Calculated properties

When Ag at the Σ9 (221)[1-10] symmetric tilt grain boundary in fcc Cu (substituting for Cu, 2.61 solute atoms per nm²) is calculated with r²SCAN, the closest Ag-Cu approach is 2.46 Å, the QTAIM (Bader) atomic charge of the Ag solute is -0.09 e and the normal expansion relative to the clean grain boundary is 0.09 Å.